Task: estimate the r2SCAN meta-GGA result for BiNi4Ag4 in No. 139.
Answer: electronic DOS in a window of about ±0.2 eV centered on the Fermi energy 0.638 states/eV per atom, spin polarisation of the electronic states near the Fermi level -41.05 % and largest on-site spin moment 0.637 μ_B

Task: estimate the TASK result for Sn4CoRuCa2 in No. 38 (+1.5% biaxial strain parallel to (001)) (remark: doubtful).
Answer: electronic DOS in a window of about ±0.2 eV centered on the Fermi energy 0.442 states/eV per atom